First-principles data

additional ruthenium atom in the amorphous Ga2O3 matrix, -1 charge state, Fermi level at the middle of the gap, averaged over supercells using the most stable site in each
functional: PBEsol on r²SCAN geometries
remark: not checked against measurements; a learned potential made the glass; charge or spin leaves the guest in some cells; this method may prefer other sites
formation energy in the Ru-rich limit (bulk Ru reference): 4.05 eV
solution energy relative to a free ruthenium atom: -3.72 eV

Al3Sc (scandium trialuminide) in Pm-3m, Ru_Al center
functional: RPBE on r²SCAN geometries
remark: not checked against measurements
solution energy of Ru relative to bulk Ru and bulk Al: -0.51 eV

amorphous SiCN:H dielectric whose H atomic fraction is 39% (represented by Si36N22C28H54), one Cl2 molecule, deepest energy well in a single cell, centered 1.72 Å from the closest atom of the undisturbed matrix, with a closest contact of 2.32 Å between Cl and N
functional: rev-vdW-DF2 on r²SCAN+rVV10 geometries
remark: not checked against measurements; the glass is a bond-switching model; for the intact gas, which may also react with the glass
solution energy E_sol (gas-phase reference, negative = bound): -0.52 eV

single Mo impurity in phosphosilicate glass at 1 P : 8 Si, +1 charge state, Fermi level at the middle of the gap, averaged over supercells using the most stable site in each
functional: r²SCAN
remark: not checked against measurements; the glass is a bond-switching model
formation energy in the Mo-rich limit (bulk Mo reference): 3.47 eV
solution energy relative to a free molybdenum atom: -2.15 eV

interstitial Ga atom in OSG (SiCOH) with two methyl groups per three Si atoms, defect charge 0, energetically preferred site of each cell, arithmetic mean over cells
functional: PBEsol on r²SCAN geometries
remark: not checked against measurements; the glass is a bond-switching model
formation energy in the Ga-rich limit (bulk Ga reference): 2.74 eV
solution energy relative to a free gallium atom: -0.32 eV

interstitial Zn in densified vitreous SiO2, +2 charge state, Fermi level at the middle of the gap, averaged over supercells using the most stable site in each
functional: HSE06 on r²SCAN geometries
remark: not checked against measurements; the glass is a bond-switching model
solution energy relative to a free zinc atom: 0.77 eV

MoN (molybdenum mononitride) in Pnma, Cu_i center
functional: PBEsol on r²SCAN geometries
remark: not checked against measurements; the perfect host can distort, which makes this less sure
Cu defect formation energy (reference: elemental bulk Cu): 6.39 eV

hydrogenated amorphous silicon, with 10% H (modelled as H12Si108), one H2O molecule, at one cell's lowest site, centred 2.69 Å from the nearest atom of the undisturbed glass, closest contact H to H 1.89 Å
functional: PBE0-D3(BJ) on r²SCAN+rVV10 geometries
remark: not checked against measurements; a learned potential made the glass; for the intact gas, which may also react with the glass
solution energy E_sol (gas-phase reference, negative = bound): -0.44 eV

bridged organosilica glass (SiCOH) with 25% CH2 and 75% O bridges (simulated as Si32C16O48H32), one triplet O2 molecule, deepest energy well in a single cell, centered 3.05 Å from the closest atom of the undisturbed matrix, with a closest contact of 2.65 Å between O and H
functional: PBE0-D3(BJ) on r²SCAN+rVV10 geometries
remark: not checked against measurements; the glass is a bond-switching model; the search can miss sites where the gas takes an electron or reacts
solution energy E_sol (gas-phase reference, negative = bound): -0.22 eV

MoSi2 (molybdenum disilicide) in I4/mmm, Ge_Si center
functional: RPBE on r²SCAN geometries
remark: not checked against measurements; may not be converged with the cell's size
solution energy of Ge relative to bulk Ge and bulk Si: 0.70 eV

IrSi (iridium monosilicide) in Pnma, C_i center, energetically preferred site, surrounded by 3 Ir and 2 Si, C chemical potential from diamond
functional: r²SCAN+rVV10 on rescaled r²SCAN geometries
remark: not checked against measurements
solution energy E_sol excluding zero-point energy: 2.57 eV

Ta4N5 in I4/m, Al_Ta center
functional: RPBE on r²SCAN geometries
remark: not checked against measurements
solution energy of Al relative to bulk Al and bulk Ta: 0.48 eV